Calculated properties

formula, functional, ρ(300 K) [μΩ-cm], observed
fluorite-type copper dialuminide, GGA-PBEsol, 3.8, "CuAl2 (body-centered tetragonal, I4/mcm): resistivity 8 μΩ cm"